{"compound": "BaScAu", "space_group": "P4/nmm", "method": "DFT-r2SCAN", "plasma energy [eV]": 2.01, "√⟨v_F²⟩ [×10⁵ m/s]": 1.97, "ρλ [×10⁻¹⁶ Ω m²]": 26.4, "plasma frequency along the direction where it is lowest [eV]": 1.70, "largest intraband plasma frequency [eV]": 2.15, "best-axis ρλ [×10⁻¹⁶ Ω m²]": 23.5}
{"compound": "La2RuRhB2N2", "space_group": "P-4m2", "method": "DFT-r2SCAN", "plasma energy [eV]": 4.09, "√⟨v_F²⟩ [×10⁵ m/s]": 5.40, "ρλ [×10⁻¹⁶ Ω m²]": 16.7, "plasma frequency along the direction where it is lowest [eV]": 2.36, "largest intraband plasma frequency [eV]": 4.73, "best-axis ρλ [×10⁻¹⁶ Ω m²]": 12.5}